Compound, Symmetry, Case, Functional, Remark, Result
SiH3SiH adsorbed on Ni-terminated δ-Ni2Si(100) (axes b < a < c), -, -, optB88-vdW//rev-vdW-DF2, the same calculation in rev-vdW-DF2 missed its lab check, energy of formation from SiH4(g) and H2(g) -1.85 eV
the reaction TaF2* → TaF* + F* on Si-terminated TaSi2(10-12), -, -, harmonic transition-state theory on rev-vdW-DF2, this method missed its lab check on barriers, "log₁₀ of the forward rate constant kf (s⁻¹) at 200 °C 10.5; log₁₀ of the forward rate constant kf (s⁻¹) at 300 °C 10.8; log₁₀ of the forward rate constant kf (s⁻¹) at 400 °C 11.0; 300 °C reverse rate constant per site at unit coverages, log10(k/s⁻¹) 10.0"
α-quartz SiO2, "P3_221, trigonal", "F_O-P_Si complex, +1 charge state, S = 1/2, symmetry close to C1", r²SCAN on HSE06 geometries, this charge is never the stable one, total net spin on fluorine atoms 0.00 electrons; total net spin on oxygen atoms 0.42 electrons; total net spin on phosphorus atoms 0.57 electrons; total net spin on silicon atoms 0.01 electrons
the reaction Mo(NH2)Cl3* + H* → Mo(NH2)Cl2* + HCl* on Mo/N-terminated β-Mo2N(001), -, -, harmonic transition-state theory on rev-vdW-DF2, "this method missed its lab check on barriers; the program warned about an electronic state; only an estimate, as no saddle converged", "log10 of the forward reaction rate per site in s⁻¹ at unit coverages and 200 °C -15.0; log10 of the forward reaction rate per site in s⁻¹ at unit coverages and 300 °C -10.0; log10 of the forward reaction rate per site in s⁻¹ at unit coverages and 400 °C -6.4; 300 °C reverse rate constant per site at unit coverages, log10(k/s⁻¹) 7.5"